Computed values

SnF2Br2 (space group Cmmm), biaxially strained by -1.2% in the (010) plane / LDA / average electron effective mass 0.39 m_e